* BaSbO3 (space group #148): r²SCAN (remark: doubtful) harmonic mean of the directional hole effective masses 0.606 m0